Q: What does MACE-MPA-0 (machine-learned potential) give for cuprite Cu2O (-1.2% biaxial strain in the (110) plane)?
A: The lowest optical-branch frequency at the BZ center (negative for an imaginary mode) is 52.80 cm⁻¹.